{"compound": "VMoW2Te8", "space_group": "P3m1", "system": "-0.75% equibiaxial strain in (0001)", "method": "MS0", "net magnetization [μB per atom]": 0.08}
{"compound": "Ni5Pt4", "space_group": "I4/mmm", "system": "-0.8% equibiaxial strain in (001)", "method": "r2SCAN", "net magnetization [μB per atom]": 0.63}